Computed values

r²SCAN gives an In atom (neighbours O at 2.04, 2.05, 2.17, 2.35 and 2.52 Å; nearest metal Zn at 3.05 Å; 2.82 Å from the defect) at an O vacancy (charge +1; the missing O was bonded to 3 In and 1 Ga; nearest metals Ga at 2.2 Å, In at 2.3 Å, In at 2.4 Å, In at 2.8 Å and In at 3.0 Å) in underdense amorphous InGaZnO4 of density 5.53 g/cm³ (remark: a learned potential made the glass; this form is never the stable one in HSE06) a local s spin magnetization inside the PAW sphere of 0.001 electrons, a p-orbital spin population in the atom's PAW sphere of 0.008 electrons and a l = 2 spin population in the atom's PAW augmentation sphere of 0.008 electrons.